compound	space group	case	functional	remark	heat of formation [eV per atom]	lab value
HgPb4SeTe4	R3m	-	GGA-PBE	-	-0.33	-
Fe2P-type BaCl2	-	-	optB88-vdW	doubtful: it includes the strain energy of another functional's geometry	-2.87	BaCl2 (Pnma): formation enthalpy -860.1 kJ/mol (298.15 K)
Pb2InVO6 (lead indium vanadium oxide)	Pmm2	-	r2SCAN+rVV10	doubtful: it includes the strain energy of another functional's geometry	-1.95	-
Hf2ZrGeO8	Pm	-	GGA-PBEsol	-	-3.06	-
Zr4Al2CN	P312	-	WC	doubtful: it includes the strain energy of another functional's geometry	-0.99	-
PdSe (palladium selenide)	P4_2/m	-	SCAN	doubtful: it includes the strain energy of another functional's geometry	-0.39	-
Sr2ZrRuO6 (strontium zirconium ruthenium oxide)	P4/mmm	initial structure: P4/mmm	GGA-PBE	-	-2.48	-
Hf2O8SiSn	Imm2	-	GGA-PBEsol	doubtful: it includes the strain energy of another functional's geometry	-2.81	-